tetragonal WSi2 (I4/mmm) ((001) top surface, current in that plane and perpendicular to [100], single crystal with fully diffuse surfaces) was studied in r²SCAN + a Boltzmann size-effect model (remark: not checked against measurements; its bulk resistivity comes from a calculation that missed its lab check), where its ρ_film (5 nm, 295 K) equals 23.3 μΩ·cm, its ρ_film (10 nm, 295 K) equals 18.9 μΩ·cm and its ρ_film (20 nm, 295 K) equals 16.4 μΩ·cm.
Within RPBE + a Boltzmann size-effect model, L12 CuAu3 (single-crystalline, specularity parameter p = 0, average over crystal orientations) (remark: not checked against measurements; its bulk resistivity comes from a calculation that missed its lab check) is found to have a ρ_film (5 nm, 295 K) of 14.5 μΩ·cm, a ρ_film (10 nm, 295 K) of 10.1 μΩ·cm, a ρ_film (20 nm, 295 K) of 7.73 μΩ·cm and a ρ_film (50 nm, 295 K) of 6.17 μΩ·cm.
Within r²SCAN + a Boltzmann size-effect model, PdCd (P4/mmm) ((001) top surface, current along [100], single crystal with fully diffuse surfaces) (remark: not checked against measurements; its bulk resistivity comes from a calculation that missed its lab check) is found to have a ρ_film (5 nm, 295 K) of 28.0 μΩ·cm, a ρ_film (10 nm, 295 K) of 16.8 μΩ·cm and a ρ_film (20 nm, 295 K) of 10.6 μΩ·cm.
Within r²SCAN + a Boltzmann size-effect model, Heusler Cu2TiAl ((110) single crystal, in-plane transport perpendicular to [1-10], fully diffuse surface scattering (p = 0)) (remark: not checked against measurements; its bulk resistivity comes from a calculation that missed its lab check) is found to have a ρ_film (5 nm, 295 K) of 22.6 μΩ·cm, a ρ_film (10 nm, 295 K) of 19.3 μΩ·cm and a ρ_film (20 nm, 295 K) of 17.4 μΩ·cm.